HSE06 on r2SCAN geometries predicts that an H atom (of a hydroxyl; nearest O at 1.019 and 1.59 Å; its O has In at 2.22 Å (which has 5 O), In at 2.23 Å (5 O), In at 2.23 Å (6 O)) at interstitial H (charge +1; as a hydroxyl; nearest metals Ga at 2.4 Å, In at 2.6 Å, In at 2.6 Å, In at 2.7 Å and In at 2.9 Å) in amorphous In-Ga oxide (In:Ga = 1:1) (remark: such values missed their lab check, which had only other elements; a learned potential made the glass) has a quadrupole coupling C_Q of ²H of 0.150 MHz and a field-gradient asymmetry η of 0.02. r2SCAN meta-GGA predicts that an H atom (of a hydroxyl; nearest O at 0.978 and 2.07 Å; its O has Ga at 1.95 Å (which has 4 O), In at 2.33 Å (6 O), In at 2.34 Å (6 O)) at an O vacancy holding two H (charge +2; as one H on metal and a hydroxyl; the missing O was bonded to 4 In; nearest metals In at 2.1 Å, In at 2.2 Å, In at 2.5 Å, In at 2.6 Å and Ga at 3.6 Å) in amorphous In-Ga oxide (In:Ga = 2:1) (remark: such values missed their lab check, which had only other elements; a learned potential made the glass) has a quadrupole coupling C_Q of ²H of 0.260 MHz and a field-gradient asymmetry η of 0.06. r2SCAN meta-GGA predicts that an H atom (neighbours Zn at 1.62 Å (which has 3 O), Zn at 1.87 Å (4 O), In at 2.32 Å (4 O); nearest O at 2.47 and 2.60 Å) at an O vacancy holding one H (charge -1; as H on metal; the missing O was bonded to 2 In and 1 Zn; nearest metals Zn at 1.9 Å, In at 2.1 Å, In at 2.2 Å, Zn at 2.6 Å and Zn at 2.9 Å) in a-In-Zn-O (cation ratio In:Zn = 1:3) (remark: such values missed their lab check, which had only other elements; a learned potential made the glass; it may ionize in a larger cell; metals trap two of the electrons, and in HSE06 such forms are almost never as stable as charge +1) has a quadrupole coupling C_Q of ²H of 0.061 MHz and a field-gradient asymmetry η of 0.32. r2SCAN meta-GGA gives an H atom (neighbours Ga at 1.55 Å (which has 4 O), Zn at 2.11 Å (4 O); nearest O at 2.31 and 2.49 Å) at interstitial H (charge -1; as H on metal; nearest metals Ga at 1.5 Å, Zn at 2.1 Å, Ga at 2.7 Å, Zn at 2.9 Å and Ga at 3.1 Å) in a-Ga-Zn-O (cation ratio Ga:Zn = 1:1) (remark: such values missed their lab check, which had only other elements; a learned potential made the glass; usually not the lowest form at this charge) a quadrupole coupling C_Q of ²H of 0.086 MHz and a field-gradient asymmetry η of 0.05. LAK on r2SCAN geometries gives an H atom (neighbours Zn at 1.67 Å (which has 3 O), In at 1.90 Å (3 O); nearest O at 2.52 and 2.60 Å) at an O vacancy with one H 2.4 Å away (charge -1; as H on metal; the missing O was bonded to 2 In, 1 Ga and 1 Zn; the metals nearest to the vacant site are In at 1.7 Å, Ga at 1.9 Å, Zn at 2.3 Å, In at 2.6 Å and Zn at 3.4 Å) in amorphous In-Ga-Zn oxide (In:Ga:Zn = 1:3:6) (remark: such values missed their lab check, which had only other elements; a learned potential made the glass; it may ionize in a larger cell; metals trap two of the electrons, and in HSE06 such forms are almost never as stable as charge +1) a quadrupole coupling C_Q of ²H of 0.070 MHz and a field-gradient asymmetry η of 0.19. LAK on r2SCAN geometries gives an H atom (of a hydroxyl; nearest O at 0.971 and 2.44 Å; its O has Ga at 1.89 Å (which has 4 O), Ga at 2.11 Å (5 O)) at interstitial H (charge +1; as a hydroxyl; nearest metals Ga at 2.4 Å, Ga at 2.5 Å, Ga at 3.2 Å, Ga at 3.2 Å and In at 3.5 Å) in amorphous mixed oxide of indium, gallium and zinc in the atomic proportions 2:3:1 (remark: such values missed their lab check, which had only other elements; a learned potential made the glass; includes a lasting rearrangement of the glass) a quadrupole coupling C_Q of ²H of 0.284 MHz and a field-gradient asymmetry η of 0.04. LAK on r2SCAN geometries gives an H atom (neighbours Zn at 1.66 Å (which has 3 O), In at 2.06 Å (5 O); nearest O at 2.65 and 2.75 Å) at an O vacancy holding one H (charge -1; as H on metal; the missing O was bonded to 2 In and 2 Zn; nearest metals Zn at 1.9 Å, In at 2.1 Å, Zn at 2.4 Å, In at 2.5 Å and Zn at 2.9 Å) in amorphous In-Zn oxide (In:Zn = 1:2) (remark: such values missed their lab check, which had only other elements; a learned potential made the glass; it may ionize in a larger cell; metals trap two of the electrons, and in HSE06 such forms are almost never as stable as charge +1; includes a lasting rearrangement of the glass) a quadrupole coupling C_Q of ²H of 0.047 MHz and a field-gradient asymmetry η of 0.40. r2SCAN meta-GGA predicts that an H atom (neighbours Ga at 1.60 Å (which has 4 O), Zn at 1.82 Å (5 O); nearest O at 2.41 and 2.47 Å) at interstitial H (charge -1; as H on metal; nearest metals Ga at 1.6 Å, Zn at 1.8 Å, Ga at 2.9 Å, Ga at 3.2 Å and Zn at 3.2 Å) in amorphous Ga-Zn oxide (Ga:Zn = 2:1) (remark: such values missed their lab check, which had only other elements; a learned potential made the glass; usually not the lowest form at this charge) has a quadrupole coupling C_Q of ²H of 0.076 MHz and a field-gradient asymmetry η of 0.19. LAK on r2SCAN geometries gives an H atom (neighbours In at 1.80 Å (which has 4 O); nearest O at 2.40 and 2.69 Å; H at 1.46 Å) at two interstitial H from a split H2 (charge 0; as one H on metal and a hydroxyl; the metals nearest to either H are In at 1.8 Å, Zn at 2.3 Å, In at 2.6 Å, In at 2.8 Å and In at 3.2 Å) in a-In-Zn-O (cation ratio In:Zn = 5:1) (remark: such values missed their lab check, which had only other elements; a learned potential made the glass) a quadrupole coupling C_Q of ²H of 0.045 MHz and a field-gradient asymmetry η of 0.39.